First-principles data

formula & symmetry & case & method & remark & result \\
\hline
MoLaMgRbO6 & F-43m & - & DFT-LDA & doubtful: it includes the strain energy of another functional's geometry & formation enthalpy -2.80 eV/atom \\
La2KRbSe4 & C2/m & - & DFT (PBE) & - & atomic volume 33.8 Å3/atom \\
NiPdRuSi6 & P3m1 & - & MACE-MPA-0 (machine-learned potential) & without LO-TO splitting & ω_max(Γ) 324 cm^-1 \\
SnS2 & - & sheet, +1.6% uniaxial strain along a shortest lattice vector & DFT (PBE) & - & conduction band minimum below the vacuum level 5.37 eV \\
Hf2CN & R-3m & - & DFT (PBEsol) & - & electronic DOS in a window of about ±0.2 eV centered on the Fermi energy 0.231 states/eV per atom \\
MoReS4 & P-6m2 & - & DFT (PBEsol) & - & electronic DOS in a window of about ±0.2 eV centered on the Fermi energy 0.554 states/eV per atom \\
BaSrTi2O6 & Pmm2 & +2.4% uniaxial strain along [001] & SCAN & doubtful & hole effective mass m_h* harmonically averaged over directions 1.247 mₑ \\
RhPtCuAl & F-43m & at 3 GPa & WC & - & calculated bandgap energy 0.00 eV \\
VTi2C2N & I4mm & - & PET-OMat-S (machine-learned potential) & - & formation enthalpy -1.04 eV/atom \\
Hf7CN6 & R-3m & +2% (0001) biaxial strain & DFT (PBEsol) & - & electronic DOS in a window of about ±0.4 eV centered on the Fermi energy 0.286 states/eV per atom; strain energy 13.69 meV atom⁻¹; average in-plane stress (tensile positive) 9.582 GPa \\
FePt2Ni & P4/mmm & - & r2SCAN meta-GGA & - & electronic DOS in a window of about ±0.2 eV centered on the Fermi energy 0.947 states/eV per atom; mean magnitude of the group velocity on the Fermi surface 3.789 10⁵ m/s; spin polarization around the Fermi energy -65.76 %; highest spin magnetic moment among all atomic sites 3.262 Bohr magnetons \\
ScBi2AlO6 & R3 & - & vdW-DF-C09 & - & atomic volume 13.2 Å3/atom \\